formula; symmetry; system; method; electron mean free path λ (300 K) [nm]
Li-Ga compound Li₃Ga; Fm3̄m, No. 225; lattice fixed to that of Li₃Au; r²SCAN; 7.176